DFT results

At the DFT (PBEsol) level, a neutral Ti-site vacancy (site 2 of 2) in C1 Hf1 N2 Ti2 in Imm2, orthorhombic (simulation box of 30 atoms) shows a DOS near E$_F$ (about ±0.4 eV) of 0.269 states/eV per atom.